Computed values

* AgF6ScTl2 (space group Fm-3m, #225): r²SCAN nearest neighbours (Sc–F) 2.01 Å, nearest neighbours (Ag–F) 2.39 Å, nearest neighbours (Tl–F) 3.12 Å
* ordered Hf2.5Ti2.5Si3 (space group Amm2, #38): r²SCAN nearest neighbours (Ti–Si) 2.62 Å, nearest neighbours (Ti–Ti) 2.62 Å, nearest neighbours (Hf–Si) 2.66 Å
* BaMoO4 (space group P21/m): r²SCAN nearest neighbours (Mo–O) 1.76 Å, nearest neighbours (Ba–O) 2.60 Å
* Co6Hf5Sc (space group Cmmm, #65): r²SCAN nearest neighbours (Hf–Co) 2.72 Å, nearest neighbours (Sc–Co) 2.76 Å
* Cl3FrV (space group P6_3/mmc, #194): r2SCAN+U+rVV10 nearest neighbours (V–Cl) 2.49 Å, nearest neighbours (Fr–Cl) 3.65 Å
* BiPu3Se8Tl3 (space group R-3m, #166): r2SCAN+rVV10 nearest neighbours (Pu–Se) 2.88 Å, nearest neighbours (Bi–Se) 2.97 Å, nearest neighbours (Tl–Se) 3.30 Å
* Mg2Pd5SnSi2 (space group P4/mbm): r²SCAN nearest neighbours (Pd–Si) 2.41 Å, nearest neighbours (Mg–Si) 2.77 Å, nearest neighbours (Pd–Sn) 2.78 Å
* MnRh6Ga5 (space group Cmmm): r²SCAN nearest neighbours (Rh–Ga) 2.57 Å, nearest neighbours (Mn–Rh) 2.63 Å
* AtInO (space group Pmmn, #59): r2SCAN+rVV10 nearest neighbours (In–O) 2.15 Å, nearest neighbours (In–At) 2.97 Å
* Ca2FeO3Br (space group P4/nmm): r2SCAN+U+rVV10 nearest neighbours (Fe–O) 1.89 Å, nearest neighbours (Ca–O) 2.21 Å, nearest neighbours (Ca–Br) 3.04 Å
* KCu5V3O13 (space group P-1): r2SCAN+U nearest neighbours (V–O) 1.66 Å, nearest neighbours (Cu–O) 1.89 Å, nearest neighbours (K–O) 2.76 Å
* AuRa4 (space group Pm-3m, #221): r²SCAN nearest neighbours (Ra–Au) 3.38 Å, nearest neighbours (Ra–Ra) 4.78 Å
* Cl3CsGa (space group P-1, #2): r2SCAN+rVV10 nearest neighbours (Ga–Cl) 2.23 Å, nearest neighbours (Cs–Cl) 3.52 Å
* CsSnTe3Y (space group P2_1/m, #11): r2SCAN+rVV10 nearest neighbours (Sn–Te) 2.84 Å, nearest neighbours (Y–Te) 3.04 Å, nearest neighbours (Cs–Te) 3.78 Å
* C6H6N4NiS2 (space group P2_12_12_1, #19): r2SCAN+rVV10 nearest neighbours (C–H) 1.09 Å, nearest neighbours (C–N) 1.15 Å, nearest neighbours (C–S) 1.63 Å, nearest neighbours (Ni–N) 1.99 Å
* CsNa2SbO4 (space group I-42m): r²SCAN nearest neighbours (Sb–O) 1.89 Å, nearest neighbours (Na–O) 2.39 Å, nearest neighbours (Cs–O) 2.95 Å
* C2H10K4N2OPbSe4 (space group P-1, #2): r2SCAN+rVV10 nearest neighbours (O–H) 0.98 Å, nearest neighbours (N–H) 1.02 Å, nearest neighbours (C–H) 1.10 Å, nearest neighbours (H–Se) 2.38 Å, nearest neighbours (Pb–Se) 2.62 Å, nearest neighbours (K–O) 2.77 Å
* B4Ca2Co3Rh2 (space group Fmmm, #69): r²SCAN nearest neighbours (Co–B) 2.00 Å, nearest neighbours (Rh–B) 2.17 Å, nearest neighbours (Ca–B) 2.77 Å
* Cu3La2NiSn4 (space group P-4m2, #115): r²SCAN nearest neighbours (Cu–Sn) 2.56 Å, nearest neighbours (Ni–Sn) 2.58 Å, nearest neighbours (La–Ni) 3.35 Å
* YCuAs2 (space group P4/nmm): r²SCAN nearest neighbours (Cu–As) 2.49 Å, nearest neighbours (As–As) 2.75 Å, nearest neighbours (Y–As) 2.94 Å
* Cl4FTc (space group P-1, #2): r2SCAN+rVV10 nearest neighbours (Tc–F) 2.05 Å, nearest neighbours (Tc–Cl) 2.21 Å
* Mn3Pd12Si (space group P4/mmm): r²SCAN nearest neighbours (Pd–Pd) 2.67 Å, nearest neighbours (Pd–Si) 2.67 Å, nearest neighbours (Mn–Pd) 2.75 Å
* Am2O5Re (space group I4/m, #87): r²SCAN nearest neighbours (Re–O) 1.93 Å, nearest neighbours (Am–O) 2.35 Å
* La7Y (space group P-6m2, #187): r²SCAN nearest neighbours (La–La) 3.74 Å, nearest neighbours (La–Y) 3.74 Å